Calculated properties

| crystal | space group | case | method | maximum S²σ/τ at 300 K for abs(S) ≥ 100 μV/K [×10¹⁰ W/(m K² s)] |
|---|---|---|---|---|
| Sr4Sn4O11 | No. 1 | n-type carriers | HSE06 with spin–orbit coupling | 12 |